According to r2SCAN + T-matrix and Boltzmann transport, Nb on Mg's site in MgO (space group Fm-3m) (neutral, 3 unpaired electrons, 1e20 defects/cm³) (remark: this method missed its lab check; leaves out scattering by the defect's spin or reorientation) has a 200 K lattice thermal conductivity of 58.1 W/mK, a 400 K lattice thermal conductivity of 30.6 W/mK and a 600 K lattice thermal conductivity of 20.4 W/mK.
At the harmonic transition-state theory on optB88-vdW//rev-vdW-DF2 level, the dissociation of adsorbed CH3CNHCH2 into adsorbed CH3CNHCH and H on Ru(10-15) (remark: the same calculation in rev-vdW-DF2 missed its lab check on barriers) shows a decadic logarithm of the forward rate coefficient in s⁻¹ at 200 °C of 8.3, a decadic logarithm of the forward rate coefficient in s⁻¹ at 300 °C of 9.2, a decadic logarithm of the forward rate coefficient in s⁻¹ at 400 °C of 9.8 and a log10 of the site-normalized backward rate constant in s⁻¹ at unit coverages, 300 °C of 5.8.
At the ωB97X-D3(BJ) level, Si(CH3)3(N(CH3)2) + Si2H6 → SiH(CH3)2(N(CH3)2) + CH3SiH2SiH3 (gas phase, ligand exchange) shows an entropy of reaction at 298 K and 1 bar of 22.8 J/(mol K) and a ΔZPE of reaction of 2.4 kJ mol⁻¹.
At the binary-encounter-Bethe (BEB) theory on Hartree-Fock orbitals with an ωB97M-V threshold level, gaseous WF3Cl3 (name: trichlorotrifluorotungsten) (remark: not checked against measurements; Hartree-Fock's electronic state may differ from DFT's) shows a total electron impact ionisation cross-section at 100 eV of 14.1 Å², a total electron impact ionisation cross-section at 200 eV of 11.9 Å², a total electron impact ionisation cross-section at 500 eV of 7.39 Å² and a total electron impact ionisation cross-section at 1000 eV of 4.59 Å².
At the hybrid DFT (HSE06) level, an As–Pt defect pair (As_Si–Pt_Si) in diamond cubic Si (space group Fd-3m) (charge -1, spin 1, about C3v symmetry, nucleus: Pt with 3 Si at 2.31 Å and 1 As at 2.42 Å, part of the defect and with the most spin) (remark: transition-metal guests' couplings missed their lab check; the ground state is unsure; sensitive to the k-mesh; much of the isotropic part may be the PAW potential's error; the orbital term is left out, and may be large) shows a ¹⁹⁵Pt isotropic hyperfine constant of -321 MHz.
At the ωB97M-V//ωB97X-D3(BJ) level, the gas-phase dissociative ionization e⁻ + GaBr3(NCMe) → GaBr2(NCMe)⁺ + Br + 2 e⁻ (NCMe: acetonitrile) (remark: not checked against measurements) shows a thermodynamic energy threshold E_thr at 0 K of 9.89 eV.
According to r2SCAN+rVV10, a C atom (bonded to H and 2 C) of intact adsorbed hexafluoroacetylacetone (enol) on NH2- and NH-covered beta-phase Si3N4(0001) (6.0 and 6.0 per nm², respectively) (at a coverage of 0.67/nm²) (remark: at best metastable, as a reacted form is lower) has a d(C–H) of 1.08 Å, a d_min(C–C) of 1.37 Å, a longest C–C bond length of 1.49 Å and a height relative to the topmost heavy atom of the surface before adsorption of 1.9 Å.
At the hybrid DFT (HSE06) level, interstitial H in the Si4O5N2/Si(001) interface region (0.9 Å into the Si from interface 1, bonded to 1 N at charge +1, bonded to 1 Si at charge -1) (remark: one site in one model) shows a M_tot (spin) for charge state -1 of 0.00 μB, a H–Si bond length, the shortest bond of the H atom, in charge state -1 of 1.518 Å and an atomic charge of H in the intrinsic atomic orbital basis, charge state -1 of -0.19 e.
At the DFT (r2SCAN) level, a Zn atom (bonded to 4 O; 2.80 Å from the defect) at interstitial H (charge -1; as a hydroxyl; nearest metals Ga at 2.4 Å, Zn at 2.7 Å, Ga at 2.8 Å, Zn at 2.8 Å and Zn at 3.0 Å) in amorphous phase of In-Ga-Zn-O with 3:1:1 cation stoichiometry (remark: not checked against measurements; a learned potential made the glass; it may ionize in a larger cell; metals trap two of the electrons, and in HSE06 such forms are almost never as stable as charge +1; includes a lasting rearrangement of the glass; without the cell's charged background, about 0.2 eV higher per unit of positive charge; with the core hole its sign may differ) shows a Zn 1s BE shift (initial state only) vs. mean Zn BE of the defect-free film of -0.08 eV and a Zn 1s BE shift (initial state only, same atom, defective minus pristine) of 0.09 eV.
At the PW6B95-D3(BJ)//ωB97X-D3(BJ) level, the product complex of the gas-phase ligand exchange Pt(MeCp)(CH3)3 + AlH3 → PtH(CH3)3 + AlH2(MeCp) (singlet) (remark: not checked against measurements) shows an enthalpy at 298 K with respect to the infinitely separated reactants of -133.7 kJ mol⁻¹.
At the r2SCAN + a Boltzmann size-effect model level, SrAg5 (space group P6/mmm) ((0001) top surface, current in that plane and perpendicular to [11-20], single crystal with fully diffuse surfaces) (remark: not checked against measurements; its bulk resistivity comes from a calculation that missed its lab check) shows an electrical resistivity at T = 295 K for a square cross-section interconnect line with 5 nm width of 41.2 micro-ohm cm, an electrical resistivity at T = 295 K for a square cross-section interconnect line with 10 nm width of 25.8 micro-ohm cm and an electrical resistivity at T = 295 K for a square cross-section interconnect line with 20 nm width of 17.7 micro-ohm cm.
At the PBE0-D3(BJ)//ωB97X-D3(BJ) level, the gas-phase ion-pair formation e⁻ + MoO2Cl2(NMe3) → MoO2Cl2⁻ + NMe3⁺ + e⁻ (remark: not checked against measurements) shows a thermodynamic energy threshold E_thr at 0 K of 5.82 eV.
According to HSE06 on r2SCAN geometries, P-substituted 4H-SiC (P63mc, 6.25% of C atoms replaced, dopant density 3.0×10²¹ cm⁻³) (neutral dopant in a periodic supercell, hexagonal site with 4 Si neighbors, undoped r2SCAN lattice parameters, 3m site symmetry, without SOC) (remark: not checked against measurements; another form is close in energy, and other methods may prefer it; its carriers are neither clearly free nor bound) has a theoretical mean energy of the in-gap impurity band above the valence band maximum of 2.44 eV, a theoretical low-energy edge of the impurity band in the forbidden gap, measured from the VB top of 1.29 eV, a theoretical upper edge of the in-gap impurity band relative to the VBM of 3.12 eV, a fractional occupation of the impurity band in the band gap of 50 %, a percentage phosphorus character of the dopant-induced band in the gap of 9 % and a degree of localisation of the in-gap impurity band on the atoms neighbouring P of 33 %.
At the r2SCAN+rVV10 level, Cu_ad on free-standing ML 2H-MoTe2 (remark: the same atoms are lower as another defect; not checked against measurements) shows a neutral defect formation energy referenced to fcc Cu of 2.36 eV.
According to CCSD(T)//PBE0-D3(BJ), the gas-phase reaction ZrCl3(NiPr2) → ZrHCl3 + iPrN=CMe2 (remark: not checked against measurements) has a reaction enthalpy at 298 K of 225.1 kJ mol⁻¹.
According to r2SCAN+rVV10, Mo(110)-(2×1)-O (0.5 ML, threefold hollow sites) after adsorption of 10.7 Cl atoms/nm² (1.12 nm² surface cell) (remark: a rebuilt layer, which a real surface needn't reach; this method missed its lab check on level shifts) has a vacuum level relative to the Fermi level of 6.28 eV and a Δφ vs. the unmodified surface of 1.10 eV.